DFT results

[DFT-HSE06] Sn₆CoLa [P4/mmm, tetragonal], external pressure of 0.5 GPa: electronic DOS in a window of about ±0.2 eV centered on the Fermi energy = 0.558 states/eV per atom
[SOGGA] Co₄FeNi₅ [P4/mmm, tetragonal]: electronic DOS in a window of about ±0.2 eV centered on the Fermi energy = 1.419 states/eV per atom, electron spin polarization in an energy window around E_F = -78.70 %, highest spin moment of any atom = 2.698 Bohr magnetons
[DFT-PBEsol] PdFe₅Co₂ [Imm2, orthorhombic]: electronic DOS in a window of about ±0.2 eV centered on the Fermi energy = 1.323 states/eV per atom, electron spin polarization in an energy window around E_F = -52.43 %, highest spin moment of any atom = 2.760 Bohr magnetons
[rev-vdW-DF2] Ni₅GeS₂ [I4/mmm, tetragonal]: electronic DOS in a window of about ±0.2 eV centered on the Fermi energy = 0.625 states/eV per atom
[DFT-PBEsol] Ga₂NAs [R3m, rhombohedral], biaxially strained by +0.8% in the (0001) plane: electronic DOS in a window of about ±0.2 eV centered on the Fermi energy = 0.129 states/eV per atom, E_strain = 1.248 meV per atom, average in-plane stress (tensile positive) = 1.484 GPa
[DFT (LDA)] Zr5TeS3 [Cm]: electronic DOS in a window of about ±0.2 eV centered on the Fermi energy = 0.660 states/eV per atom
[rVV10] Si₂C₃ [Imma, orthorhombic], biaxially strained by +0.8% in the (010) plane (remark: doubtful: the k-mesh, or the interpolation on it, may be too coarse): electronic DOS in a window of about ±0.2 eV centered on the Fermi energy = 0.231 states/eV per atom
[DFT-r2SCAN] AuPbBi [P3m1], -1% biaxial strain in the (0001) plane: electronic DOS in a window of about ±0.2 eV centered on the Fermi energy = 0.438 states/eV per atom, ⟨v_F⟩ = 9.226 10⁵ m/s, average in-plane stress (tensile positive) = -0.436 GPa
[SCAN+rVV10] Pt₂RhFe₅ [I4/mmm, tetragonal]: electronic DOS in a window of about ±0.2 eV centered on the Fermi energy = 0.878 states/eV per atom, electron spin polarization in an energy window around E_F = -56.33 %, highest spin moment of any atom = 3.042 Bohr magnetons
[DFT-HSE06] Ni₂Pd₂CoMn [P2/m, monoclinic], +1.5% uniaxial strain parallel to [010]: electronic DOS in a window of about ±0.2 eV centered on the Fermi energy = 0.226 states/eV per atom, electron spin polarization in an energy window around E_F = -15.08 %, highest spin moment of any atom = 4.132 Bohr magnetons
[SOGGA] ScSe₃ [Cmcm, orthorhombic], uniaxial [010] strain of +2.4%, laterally clamped: electronic DOS in a window of about ±0.2 eV centered on the Fermi energy = 0.191 states/eV per atom
[PBEsol+SOC] Mn2RuAuSb2 [P-4m2]: electronic DOS in a window of about ±0.2 eV centered on the Fermi energy = 0.500 states/eV per atom, highest spin moment of any atom = 3.586 Bohr magnetons, highest atom-resolved orbital moment m_L in absolute value = 0.062 Bohr magnetons
[DFT-PBEsol] Y₄Si₅Ge [C2/m, monoclinic]: electronic DOS in a window of about ±0.2 eV centered on the Fermi energy = 0.266 states/eV per atom
[HSE03] Ga₅FeEr [P4/mmm, tetragonal]: electronic DOS in a window of about ±0.2 eV centered on the Fermi energy = 0.369 states/eV per atom, electron spin polarization in an energy window around E_F = -5.56 %, highest spin moment of any atom = 3.009 Bohr magnetons
[TM] NbMo₃CN₃ [Amm2, orthorhombic]: electronic DOS in a window of about ±0.2 eV centered on the Fermi energy = 0.376 states/eV per atom
[DFT-r2SCAN] cubic Al₃Pu (remark: not the ground state; doubtful): electronic DOS in a window of about ±0.2 eV centered on the Fermi energy = 1.281 states/eV per atom, electron spin polarization in an energy window around E_F = 69.33 %, highest spin moment of any atom = 4.847 Bohr magnetons